First-principles data

Compound  Symmetry  System  Theory  Remark  Result  experiment
In2GeSe  I-42d  -  HSE06+D3  -  net magnetic moment μ 0.00 μ_B/atom  -
CoNi4O8  C2/m  -  HSE06, of the electrons alone, at long wavelengths  -  refraction index 2.659; double refraction 1.013  -
CaGa2S4  Cccm  -  strained cells' stresses (r²SCAN)  -  longitudinal modulus used as AMSET input 78 GPa  -
InZn2CuSe4  I-42m  -  HSE06  -  calculated band gap E_g 1.48 eV  -
In3MgBa2  Cm  -  r2SCAN  -  intrinsic London penetration depth from r²SCAN, with any correction for spin-orbit coupling 87 nm; intrinsic coherence length ξ_0 (r²SCAN, SOC-corrected where applicable) 3849 nm; product λ⟨ω²⟩ of EPC constant and mean square phonon frequency 51.8 meV²; Allen-Dynes logarithmic average frequency ω_ln (r2SCAN, any SOC correction included) 9.3 meV  -
CrAg2F8  P-1  -  r2SCAN  -  largest local moment 1.41 μB; magnetization 0.00 T; min(E_non-FM) − E_FM -63 meV per magnetic atom  -
Pt3RhSb8  P2/m  -  r2SCAN  -  minimum over directions of the r2SCAN phonon-limited resistivity ρ at 300 K 18.83 micro-ohm cm  -
Sc5Ge2Te2  Cmce  -  r²SCAN+rVV10  the magnetic order is undecided  largest local moment 0.37 μB; magnetization 0.12 T; absolute value of the spin polarization at E_F 15 %; min(E_non-FM) − E_FM 2 meV per magnetic atom  -
SrV2As2O8F2  P1  -  r²SCAN+U  -  MFP above which phonons contribute half of κ_L at 300 K from the Boltzmann transport equation with r²SCAN+U 26.3 nm; r2SCAN+U BTE 4ph share of heat-carrying phonon scattering at T = 300 K 8.2 %  -
Al3AgAs2Te2  Fmm2  -  r2SCAN  -  shear modulus of elasticity 28 GPa; modulus of elasticity in tension 72 GPa  -
BaNi2F6  P-31m  -  r²SCAN+U  the magnetic order is undecided  net magnetic moment μ 0.44 μ_B/atom  -
ordered SnTe0.25Se0.75  Pm  -  HSE06+D3  -  net magnetic moment μ 0.00 μ_B/atom  -
Nd2Zn2Ga3  Cmcm  -  r²SCAN with the coupling to phonons  -  Sommerfeld coefficient γ (r2SCAN, SOC-corrected where applicable) 7.47 mJ/(mol K²)  -
Pd2Mg5Ba  Immm  -  r²SCAN+rVV10  -  formation energy from the elements -0.39 eV/atom  -
Sn2CaO3  Pnma  (010) face  r²SCAN+rVV10  -  ionization potential 5.07 eV  -
AlInCu2O4  P-3m1  (10-10) face  r2SCAN  -  γ_surf 0.60 J/m2  -
Ba4GaI3  P2/c  -  r²SCAN+rVV10  -  atomic volume 43.6 Å3/atom  -
Sr2AuN  Cmcm  -  r²SCAN, from the Fermi surface  -  ⟨ħω_p⟩ 0.83 eV  -
cubic perovskite SrNbO3  Pm-3m  -  r2SCAN  -  lowest principal plasma energy 4.81 eV; ratio of the second-largest to the largest principal plasma energy 1; solar absorption efficiency of a flat surface 34 %; visible light transmission (VLT) at 10 nm film thickness 97 %; plasmonic FOM (−Re ε/Im ε) at 633 nm 5.24; R at 633 nm 83 %  -
TlFeBr3  Pnma  -  Meep, on r²SCAN with the gap of HSE06  -  WGP extinction ratio at 365 nm 0.1 dB; 365 nm transmittance as a wire-grid polarizer 96 %  -
K2Si2S5  C2/c  -  r²SCAN+rVV10  -  formation energy from the elements -1.17 eV/atom  -
Nb3Zr  Immm  (013) face  r2SCAN  -  γ_surf 1.99 J/m2  -
Mg3ZnSe4  Pmn21  -  r2SCAN  -  calculated band gap E_g 2.98 eV  -
SnAg2Ba2  Immm  spin-orbit: if heavy  the bands' velocities (r²SCAN, with PBEsol's spin-orbit correction)  -  plasma frequency (r2SCAN, with any SOC correction) 2.08 eV  -
Zr7N8  P-1  -  r²SCAN, from the optical spectrum  -  free-carrier plasma energy 4.50 eV  -
Sr2CuAs2O8  C2/m  -  r²SCAN+U  -  shear modulus of elasticity 20 GPa; modulus of elasticity in tension 54 GPa  -
FeLi4SbO6  C2  -  r²SCAN+U  -  formation energy from the elements -2.06 eV/atom  -
Zr3O  Cmmm  -  r2SCAN  -  phonon-limited resistivity at 300 K along the most conductive direction (r2SCAN, with any spin-orbit correction) 16.84 micro-ohm cm  -
GaNi2Dy6  Immm  -  r2SCAN  -  shear modulus of elasticity 25 GPa; modulus of elasticity in tension 66 GPa  -
Ac4P3S  Cmmm  -  r²SCAN+rVV10, from the Fermi surface  -  ⟨ħω_p⟩ 3.36 eV  -
GdBN2  R-3c  -  r2SCAN  -  ρ_calc 7.09 g cm⁻³; energy above the convex hull of competing phases -9 meV per atom; cohesive energy per atom 6.54 eV/atom  density 7.06 g/cm³ (rhombohedral, X-ray density, X-ray diffraction)
SnBeAg2Te4  I-4  wavelength: 850, thickness: 800, diameter: 10, bias: 2.8, gap: HSE06, bands: hse06, electron mobility: 1100  a photodiode's simulation (drift-diffusion from r²SCAN and HSE06, with an input set by hand)  with an input set by hand  photodiode 3 dB bandwidth 43.61 GHz; quantum efficiency under 850 nm illumination 98 %; bandwidth-efficiency product 42.70 GHz; photocurrent density at saturation 15560.0 A/cm²  -